Simulation summary

* Si dangling bond back-bonded to three O atoms near the Si(001)/SiO2 interface, model 4, 3.3 Å into the amorphous SiO2 from interface 1, total charge 0, reaction: Si• + H2 → Si-H + H: HISS + transition-state theory with a kT/h prefactor (remark: one path at one site in one model; the products have a lower arrangement; the same calculation in HSE06 missed its lab check) log10 k_−1 (k_−1 in s⁻¹, reverse step, ZPE-corrected) at 125 °C 9.4, log10 k_−1 (k_−1 in s⁻¹, reverse step, ZPE-corrected) at 400 °C 11.1
* CH3CH(CH2)CH3 surface species on a RuAl(100) slab with aluminum termination: r2SCAN+rVV10//rev-vdW-DF2 (remark: the same calculation in rev-vdW-DF2 missed its lab check) E_f (vs. CH4(g), H2(g)) 2.22 eV
* a-InGaO (In:Ga = 1:5), O atom (bonded to 1 In and 2 Ga; 3.12 Å from the defect) at interstitial H (charge -1; as a hydroxyl; nearest metals Ga at 2.5 Å, Ga at 2.5 Å, Ga at 2.7 Å, Ga at 3.0 Å and Ga at 3.1 Å): HSE06 on r2SCAN geometries (remark: such values missed their lab check; a learned potential made the glass; metals trap two of the electrons, and in HSE06 such forms are almost never as stable as charge +1; includes a lasting rearrangement of the glass; the sign means little, as η is near 1) ¹⁷O quadrupolar coupling constant C_Q 5.30 MHz
* adsorbate-free Cu(111), surface Cu atom (bonded to 9 Cu, and to C and Al of the adsorbate; 0.2 Å above the adsorbate-free surface's top heavy atom) beside intact adsorbed AlMe3, coverage 1.14 per nm²: RPBE ΔSCF on r2SCAN+rVV10 geometries (remark: its lab check passed, but had no case like this) Cu 2p3/2 BE (vs. E_F, one-point calibration to experiment) 932.79 eV, Cu 2p3/2 BE shift from the substrate signal -0.02 eV
* TiSi2 (Fddd), Ag migration by the vacancy mechanism, on Ti's site, paired with a vacancy of Ti, axes a < b < c: r²SCAN Q_Bader(Ag), lowest-energy state -0.30 e, magnetic moment of Ag in the lowest-energy state 0.0 μB, defect-induced volume change upon relaxation, lowest-energy state 0.9 Å3, d_min(Ag-Si) in the lowest-energy configuration 2.60 Å, d_min(Ag-Ti) in the lowest-energy configuration 3.18 Å
* amorphous InGaZnO4, In atom (bonded to 6 O; to 5 O without the defect; 2.14 Å from the defect) at an O vacancy (charge +2; the missing O was bonded to 3 In and 1 Ga; nearest metals In at 2.1 Å, Ga at 2.3 Å, In at 2.5 Å, In at 3.0 Å and Ga at 3.3 Å): LAK on r2SCAN geometries (remark: such values missed their lab check, which had only other elements; a learned potential made the glass; includes a lasting rearrangement of the glass) ¹¹⁵In NQCC (C_Q) -258 MHz
* silanol-terminated SiO2 (α-cristobalite, (101) face) with 4.9 single ≡Si–OH sites per nm², C atom (bonded to H, 2 C and Sc; C-C 1.42 to 1.43 Å, C-Sc 2.43 Å) of intact adsorbed ScCp3, coverage 0.61 per nm²: r2SCAN on r2SCAN+rVV10 geometries (remark: partly dissociated, with a bond stretched by over 18%) ground-state q_Bader(C) -0.33 e, Bader charge on C in the core-hole state, including the charge of the hole -1.33 e, Bader electrons gained by the adsorbate upon core-hole creation (overestimates the charge transfer) 0.07
* Cl at the Cu/TiN coincidence phase boundary with (111) planes facing each other and Ti-terminated TiN, most stable interstitial site, one solute atom per 0.66 nm², matched at 4:3 surface cells, rotated by 30°, TiN strained by -2.4% and -2.4%: r²SCAN (remark: not checked against measurements; an idealized interface, with no sites tried inside the TiN) E_seg relative to a substitutional site in bulk Cu (negative if bound) 0.02 eV
* a free-standing (-111) film of 5 cation layers cut from monoclinic (P21/c) HfO2, with 6 H2O taken up on each face per 44 Å² cell: one-shot HSE06 on r2SCAN+rVV10 orbitals and geometries (remark: the same calculation in r2SCAN+rVV10 missed its lab check) E_surf (mean of both faces, relative to the crystal and free H2O at 0 K) -0.7 J/m^2, [E(slab + n H2O) − E(bare slab) − n E(H2O)]/n -0.824 eV
* sinoite (disilicon dinitride oxide), Zn atom occupying a Si lattice site (Zn_Si), charge -1, spin 1/2, about C1 symmetry, nucleus: Si with 1 O at 1.62 Å and 3 N at 1.71 to 1.73 Å, 1.73 Å from the atom with the most spin, the lower in isotropic coupling's size of 2 such: r2SCAN on HSE06 geometries integrated spin magnetization in the atom's Voronoi volume 0.002 electrons
* cobalt metal (Co) (No. 194), unsupported (0001) film with a thickness of 0.2 nm, made, 1 atomic layer: r2SCAN on rescaled PBEsol geometries Fermi-level DOS per atom 2.24 states/(eV atom)
* vacuum-separated Hf0.5Zr0.5O2 (101) slab containing 8 cation planes and constructed from the non-centrosymmetric orthorhombic structure (space group Pca2_1), polar axis c, Hf and Zr in alternate planes, with 1 × (F⁻ added on the positive face and H⁺ added on the negative face) per 37 Å² cell: r2SCAN+rVV10 (remark: not checked against measurements) relaxation of the metal-layer spacing d_1,2 compared with the bulk crystal (first layer on the positive side of the polarization) -8.5 %, relaxation of the metal-layer spacing d_2,3 compared with the bulk crystal (first layer on the positive side of the polarization) 0.7 %, relaxation of the metal-layer spacing d_3,4 compared with the bulk crystal (first layer on the positive side of the polarization) 0.0 %, relaxation of the metal-layer spacing d_4,5 compared with the bulk crystal (first layer on the positive side of the polarization) 0.5 %, relaxation of the metal-layer spacing d_5,6 compared with the bulk crystal (first layer on the positive side of the polarization) -1.9 %, relaxation of the metal-layer spacing d_6,7 compared with the bulk crystal (first layer on the positive side of the polarization) 4.9 %
* substitutional Al on one Si site 4.4 Å below the Si-terminated (112) surface of tetragonal MoSi2: rev-vdW-DF2 (remark: this method missed its lab check on pure metals) substitutional formation energy E_form (Al supplied by solid aluminum, Si removed to solid silicon) 0.17 eV
* atomic N adsorbed on hydroxylated α-Al2O3(0001), with 15.3 bridging OH per nm², coverage 0.73 per nm²: ωB97M-V//r2SCAN+rVV10 (remark: not checked against measurements; at best metastable, as a reacted form is lower in r2SCAN+rVV10) E_ad (negative values indicate attraction to the surface) -0.09 eV, adsorption energy using one-half the total energy of free N2 as the zero 4.92 eV
* nickel monosilicide (NiSi) (No. 62), (100)-oriented surface, outer planes as cut: Si/Ni/Ni/Si at depths of 0.0/0.9/1.0/1.9 Å, axes: 5.2 × 3.4 × 5.6 Å: optB88-vdW//rev-vdW-DF2 (remark: not checked against measurements) work function φ 5.0 eV [expt.: NiSi (Pnma): work function = 4.84 eV (approximate value)]
* gas-phase ligand exchange CoCp2 + AlH3 → CoHCp + AlH2Cp: r2SCAN-D4//ωB97X-D3(BJ) (remark: not checked against measurements) H(products) − H(reactants) at 298 K 114.7 kJ/mol